compound & symmetry & case & theory & remark & result \\
\hline
Si-Ge bond oxidation by HO2⁻(aq) (Si(OSiH3)3-GeH3 cluster, model for SiGe under native oxide) & - & multistep oxidation in 1 M etchant with 3 extra explicit solvent waters & r²SCAN-D4/SMD//B3LYP-D4 & this method missed its lab check; ωB97M-V's barriers for Ge and SiGe are far above those from measured etch rates & activation free energy at 25 °C (largest rise from the reactants or any earlier minimum) 31.4 kJ mol⁻¹; lg(k/s⁻¹) per bond from Eyring theory at 25 °C and c(etchant) = 1 mol/L 7.3 \\
gas-phase reaction NbCl5 → NbCl4 + Cl & - & - & a collision-limit estimate on ωB97M(2)//PBE0-D3(BJ) with Lindemann falloff & not checked against measurements & lg(k_upper / s⁻¹) at 300 °C, 100 Pa of N2 -8.3 \\
clean molybdenum (110) surface & - & reaction Hf(NMe2)4 → C8H23HfN4* + H* (by C-H scission; Hf(NMe2)4 = tetrakis(dimethylamido)hafnium) at a full inhibitor layer of bis(dimethylamino)dimethylsilane (bound by SiMe2(NMe2)2 → SiC6H17N2* + ½ H2; 2.0 per nm²), less one molecule per cell,, A = 1.54 nm² per cell & r²SCAN+rVV10 & not checked against measurements; an unconfirmed saddle; the inhibitors move aside, over an unknown barrier & TS energy relative to separated reactants -0.85 eV; ΔE‡ (from the adsorbed state) 0.58 eV; E_TS(inhibited) − E_TS(uninhibited), each at its best site 2.40 eV \\
electron-induced dipolar dissociation of gaseous SiF2BrI into I⁻ and SiF2Br⁺ & - & - & PBE0-D3(BJ)//ωB97X-D3(BJ) & not checked against measurements & 0 K thermochemical threshold energy 8.73 eV \\
clean C54 TiSi2(001) surface & - & surface Ti atom (bonded to 7 Si, and to N of the adsorbate; level with the adsorbate-free surface's top heavy atom) beside intact adsorbed NH2, coverage 0.64 × 10¹⁴ cm⁻² & PBEsol ΔSCF on r²SCAN+rVV10 geometries & its lab check passed, but had no case like this; the thin slab distorts; the surface is metastable, as it has a lower form & titanium 2p3/2 core-electron binding energy shift (ΔCEBE) from the same level in the substrate 0.55 eV \\
Σ11 (332)[1-10] symmetric tilt grain boundary in rock-salt MgO & - & - & HSE06 & not checked against measurements & work of separation 3.62 J m-2 \\
rutile cell of 8 TiO2 formula units in which 1 In and 1 P occupy Ti sites & - & space group Cm, lowest-energy configuration sampled, fully relaxed at zero pressure, a ≤ b in the parent rutile frame & PBEsol on r²SCAN+rVV10 geometries & not checked against measurements & average a-axis dynamical effective charge of indium 3.64 e; average Z*_bb(In) 3.64 e; average dynamical effective charge of indium in the c direction 4.12 e; average a-axis dynamical effective charge of oxygen -2.59 e; average Z*_bb(O) -2.59 e; average dynamical effective charge of oxygen in the c direction -3.26 e \\
gas-phase reaction Si(CH3)3(N(CH3)2) + SiF(OH)(OSiH3)2 → Si(CH3)3(OSiF(OSiH3)2) + HN(CH3)2 & - & second reactant: a molecular model of a silanol beside a fluoride; surface modeled: silica & ωB97X-D3(BJ) & - & Si-O distance (new bond, first product) 1.67 Å; Mayer bond order (MBO) of the newly formed Si–O bond in the first product 1.02; Hirshfeld partial charge on Si at the reaction center of the first product 0.46 e; H–N internuclear separation for the new bond in the second-listed product 1.01 Å; BO_Mayer(H–N) of the new bond in product 2 0.98 \\
hydroxylated α-cristobalite SiO2(101) (single silanols, 4.9 OH/nm²) & - & band of the bend of CH bonded to two C and Hf (the 6th highest in wavenumber of 6 such; 3 modes per cell) at the reacting site after the step O-Hf(C5H5)(NMe2)2* → O-HfH(C5H5)(NMe2)* + MeN=CH2 (earlier: HfCp(NMe2)3 binds at O-H and loses NMe2 as HNMe2), in-plane cell area of 1.6 nm² & PBEsol & not checked against measurements; the product may have lower forms & I_IR per cell (E ⊥ surface) 92 km/mol \\
2H-MoS2 (P63/mmc) with Ta on 12.5% of the Mo sites (2.3×10²¹ cm⁻³) & - & bulk layered crystal, periodic array of neutral dopants, at the undoped r2SCAN+rVV10 lattice, no spin-orbit coupling & LAK on r²SCAN+rVV10 geometries & the same calculation in HSE06 missed its lab check & calculated energy gap change of the dopant-free host with an equal number of holes in a homogeneous neutralizing background 0.011 eV; hole optical effective mass (undoped host, same hole concentration, jellium background) 0.978 m0; unscreened plasma energy of the undoped host at the same hole concentration with a jellium background 1.80 eV \\
gas-phase dissociative ionization e⁻ + HfCpF → HfF + Cp⁺ + 2 e⁻ & - & - & B2GP-PLYP-D3(BJ)//ωB97X-D3(BJ) & not checked against measurements & 0 K thermochemical threshold energy 12.58 eV \\
the reaction Ni(Me-amd)* → Ni* + Me-amd* on Al/Ni-terminated NiAl(110) precovered with 5.3 Al(CH3) per nm² & - & 0.94 nm² cell, Me-amd: N,N'-dimethylacetamidinate & RPBE//rev-vdW-DF2 & an adsorbed state may be short-lived; the saddle has no imaginary mode on a rigid slab & E_TS − E_IS, with the adsorbed reactant as initial state 0.38 eV; reverse barrier referenced to the products adsorbed separately 1.04 eV \\
Rh & Fm-3m & off-center substitutional B at the Rh site & PBEsol + defect scattering theory & - & residual resistivity per atomic percent in the dilute limit 3.62 μΩ cm per at.% \\
gaseous SiMe3(iPr) & - & name: isopropyltrimethylsilane & PBE0-D3(BJ)//ωB97X-D3(BJ) & not checked against measurements & vertical ionisation energy (VIE) 9.28 eV; adiabatic ionisation potential (AIP) 8.27 eV \\
RuAl & Pm-3m & V_Ru–Cl complex, Cl adjacent to 8 Al and 3 Ru & r²SCAN & - & Cl Bader charge -0.88 e; V_Bader(Cl) 17.2 Å3 \\
Ti–O bond cleavage in Ti(OH)2F-OTi(OH)3 (a cluster model of TiO2) by OH⁻ in aqueous solution & - & reactants plus 3 explicit H2O, etchant conc. 1 M, hydrolysis route & ωB97M-V/SMD//B3LYP-D4 & this method missed its lab check; includes the metal's uptake of water; the metal may hold too few waters; forms with a further bridge, which can be much lower, were left out & E_el(reactant complex) − E_el(separated reactants) -142.7 kJ mol⁻¹; relative electronic energy of the Ti–O cleavage transition state (separated reactants as zero) -98.8 kJ mol⁻¹; electronic energy of the product complex relative to the isolated reactants -113.8 kJ mol⁻¹ \\
F-terminated Si(110) (one F per surface Si atom) & - & etch step (*Si)SiF3 + HF(g) → *SiH + SiF4(g) (HF breaking the last Si-Si back bond; once the site has reacted with 2 F2), simulation cell of 1.25 nm² & HSE06-D3(BJ)//r²SCAN+rVV10 with a CCSD(T) cluster correction & r2SCAN+rVV10 missed its lab check on barriers; a higher saddle may lie on the way; a lower path may exist; may include the relief of strain in an etched pit & reverse barrier from the adsorbed products 4.77 eV \\
bare amorphous InGaZnO4 & - & Cl atom (bonded to Ti, and to In of the surface) of intact adsorbed TiCl4, coverage 0.86 per nm² & HSE06 ΔSCF on r²SCAN+rVV10 geometries & not checked against measurements; one small patch, and a learned potential made the glass & Cl 2p3/2 binding energy shift relative to Cl bonded to Ti in gas-phase TiCl4 -1.25 eV \\
dissociation of adsorbed SiCl into adsorbed Cl and Si on the Ni/Si-terminated NiSi(111) surface & - & - & harmonic transition-state theory on optB88-vdW//rev-vdW-DF2 & the same calculation in rev-vdW-DF2 missed its lab check on barriers & log₁₀ of the forward rate constant k_f (s⁻¹) at 200 °C 4.6; log₁₀ of the forward rate constant k_f (s⁻¹) at 300 °C 5.9; log₁₀ of the forward rate constant k_f (s⁻¹) at 400 °C 6.9; log10 of the reverse rate constant in s⁻¹ at 300 °C, per site at unit coverages 2.7 \\
gas-phase reaction [Ga(tBu)3]2 → 2 Ga(tBu)3 & - & - & ωB97M(2)//PBE0-D3(BJ) & the dimer is a loose pair & enthalpy of dissociation at 298 K 34.9 kJ mol⁻¹ \\
gas-phase reaction between GeCl2 and atomic H yielding GeCl and HCl by abstraction & - & - & PW6B95-D3(BJ)//ωB97X-D3(BJ) & the same calculation in ωB97M-V missed its lab check on activation energies & enthalpy of activation at 298 K (doublet pathway, from separated reactants) -17.9 kJ mol⁻¹ \\
Ba2ZrO4 in the Ruddlesden-Popper structure & - & (001) layer biaxially strained by 0%, I4/mmm space group & r²SCAN+rVV10 & not checked against measurements; functionals give different space groups & strain energy E_strain relative to the zero-stress cell 0.0 meV per formula unit; in-plane stress (σ_xx + σ_yy)/2 (tensile positive) 0.0 GPa \\
GaP & F-43m & substitutional Mn on the Ga sublattice at an anti-phase boundary on (110), after in-plane rigid-body translation from the ideal configuration, in the -1 charge state & r²SCAN (VASP) & - & Q_Bader(Mn), site nearest the fault plane 0.8 e; minimum Mn–P separation for the site nearest the fault plane 2.366 Å; off-site shift Δr(Mn) at the site closest to the fault 0.18 Å; Bader charge on Mn in the bulk-like region far from the fault 1.0 e; minimum Mn–P distance far from the fault plane 2.394 Å; Mn off-site displacement (far from the fault plane) 0.00 Å \\
SiF3N(CH3)2 adsorbed on the Si-terminated Mo3Si(110) surface & - & - & rev-vdW-DF2 & this method missed its lab check & binding energy to the surface (negative if bound) -0.59 eV; ΔE_form against gas-phase CH4, NH3, SiH4, HF and H2 -3.16 eV \\
a-InGaZnO (In:Ga:Zn = 1:3:6) & - & Zn atom (bonded to 4 O; 2.69 Å from the defect) at interstitial H (charge +1; as a hydroxyl; nearest metals Zn at 2.4 Å, Zn at 2.5 Å, Zn at 2.7 Å, Ga at 2.9 Å and In at 2.9 Å) & r²SCAN & such values missed their lab check; a learned potential made the glass; the sign means little, as η is near 1 & ⁶⁷Zn quadrupolar coupling constant C_Q 12.7 MHz; EFG asymmetry parameter η 0.92 \\
CoSi2 & Fm-3m & CaF2-type, under uniaxial tensile stress along [100] & r²SCAN & run without spin, though a magnetic state lies lower at the highest stress; past the first instability in r2SCAN & min. Si-Si distance at max. stress (neighbors defined at zero strain) 2.39 Å; max. Si-Si interatomic distance at max. stress (zero-strain neighbor list) 4.18 Å; d_min(Co–Si) at peak stress (neighbor pairs of the unstrained lattice) 2.69 Å; longest Co-Si distance at maximum stress among pairs that are neighbours in the undeformed lattice 2.69 Å \\
the reaction CH3C(CH3)(O)N* → CH3C(CH3)O* + N* on Cu(111) & - & - & r²SCAN+rVV10//rev-vdW-DF2 & not checked against measurements & energy of reaction with all species adsorbed separately 0.84 eV \\
monoclinic Ga2O3 & - & Co dopant on a Ga site, charge +1, spin 1/2, on the Ga site with 6 O at a mean 2.00 Å, about Cs symmetry, nucleus: O with 1 Co at 1.90 Å and 3 Ga at 1.90 to 2.13 Å, 1.9 Å from the atom with the most spin & PBEsol on HSE06 geometries & - & a_iso(¹⁷O) -1.13 MHz; ¹⁷O axial hyperfine parameter b with A∥ = a + 2b 3.04 MHz; ¹⁷O NQCC -3.92 MHz; net unpaired spin inside the atomic Voronoi polyhedron -0.002 electrons \\
near-interface O interstitial in SiO2/Si(110) & - & 0.3 Å from interface 1 into the Si, q = +2: bonded to 3 Si, q = 0: bonded to 2 Si & HSE06 & one site in one model; one charge is only metastable; its depth differs with its charge; this method missed its lab check; includes rebonding & 1D configuration coordinate offset ΔQ, charge states +2/0 15.9 amu^½ Å \\
a-InGaZnO (In:Ga:Zn = 2:1:3) & - & O atom (bonded to 3 In and 1 Ga; to 2 In and 1 Ga without the defect; 2.68 Å from the defect) at an O vacancy holding two H (charge 0; as two H on metals; the missing O was bonded to 1 In, 1 Ga and 2 Zn; nearest metals Ga at 1.9 Å, Zn at 2.1 Å, Zn at 2.1 Å, In at 2.4 Å and Zn at 3.3 Å) & LAK on r²SCAN geometries & such values missed their lab check; a learned potential made the glass; the sign means little, as η is near 1 & ¹⁷O quadrupole coupling constant (C_Q) 2.96 MHz \\
MeCp adsorbed on Si-terminated PtSi(011) (axes b < a < c) & - & - & rev-vdW-DF2 & - & nearest-neighbour C_ads–Si_surf distance 1.94 Å; nearest-neighbour C_ads–Pt_surf distance 2.29 Å; r_max(C–C), adsorbate-internal bonds 1.53 Å \\
aqueous cleavage of the Si-H bond of Si(OSiH3)(SiH3)(OH)-H (a cluster model of silicon with oxygen) by water & - & neat H₂O, associative path, 3 added explicit H₂O & ωB97M-V/C-PCM//B3LYP-D4 & this method missed its lab check & Gibbs free energy of association of the separated reactants into the reactant complex at 25 °C 19.3 kJ mol⁻¹; relative Gibbs free energy of TS1 (Si-O bond forming and 2 H transfers, 25 °C, separated reactants set to zero) 93.2 kJ mol⁻¹; Gibbs free energy of the intermediate (adduct) relative to the separated reactants at 25 °C 90.5 kJ mol⁻¹; free energy of the Si–H cleavage/H-transfer transition state TS2 at 25 °C relative to the reactants at infinite separation 96.5 kJ mol⁻¹; relative Gibbs energy of the post-reaction complex (25 °C, separated reactants as zero) -77.7 kJ mol⁻¹ \\